DFT results

wurtzite ZnO with germanium substituted on 2.08% of cation sites and a compensating cation-vacancy concentration of 2.08% of cation sites, σ = 0, Zn46GeO48 SQS (one configuration), homogeneous P reversal, wurtzite → h-BN-like → inverted wurtzite by r²SCAN+rVV10 (remark: this method missed its lab check; real films switch at far lower fields) => intrinsic coercive field from the path's steepest slope (forward) 16.4 MV/cm, intrinsic coercive field from the path's steepest slope (backward) 16.4 MV/cm
Hf0.5Zr0.5O2 (polar orthorhombic Pca2₁) doped with Pr on 6.25% of the cation sublattice and charge-balanced by vacancies on 1.56% of O sites, zero pressure, single Hf15Zr15Pr2O63 SQS realization, uniform (no nucleation or domain walls) switching via Pbcm with through-plane O displacement past the cations by DFT (r2SCAN) (remark: the same calculation in r2SCAN+rVV10 missed its lab check; real films switch at far lower fields) => intrinsic coercive field from the path's steepest slope (forward) 17.5 MV/cm, intrinsic coercive field from the path's steepest slope (backward) 16.7 MV/cm